Calculated properties

| formula | theory | remark | result |
|---|---|---|---|
| adsorbed CHCH(CH)O on Ir(100) | r2SCAN+rVV10//rev-vdW-DF2 | the same calculation in rev-vdW-DF2 missed its lab check | formation energy relative to CH₄(g), H₂O(g) and H₂(g) 3.20 eV |
| adsorbed CN on Rh(100) | rev-vdW-DF2 | this method missed its lab check | formation energy relative to CH₄(g), NH₃(g) and H₂(g) 1.44 eV |